First-principles data

Calculations on S14Se12Ti13 [P-3m1] with LDA yield a density of 4.70 g/cm³, an energy above competing phases of 35 meV/atom and a states at Fermi level of 0.38 per eV per atom.
Calculations on C2Lu2SbTa [P6_3/mmc] with r2SCAN yield a density of 11.52 g/cm³, an energy above competing phases of 115 meV/atom, a cohesive energy of 6.52 eV/atom and a states at Fermi level of 0.32 per eV per atom.